Calculated properties

Within r2SCAN+rVV10, trihydrido(trimethylamine)aluminium adsorbed on methylated amorphous SiO2 (a model of SiOCH), with 2.8 Si-CH3 and 1.4 OH per nm² (1.45 nm² cell) (remark: one patch of a glass that a learned potential made; the slab may have a lower form) is found to have a shortest distance from the molecule's H to the surface's H of 1.54 Å and a net Bader charge of the adsorbed molecule of 0.06 e.